PBEsol predicts that Ga2B3N3P2 (I-4m2) (remark: doubtful: it relaxed to a cell whose proportions differ from the given one's by over 8%) has a reflectance at 589 nm of 31.10 %, a refractive index at 589 nm of 2.798, an extinction coefficient at 589 nm of 1.348, a refractive index at 193 nm of 2.067 and an extinction coefficient at 193 nm of 2.062.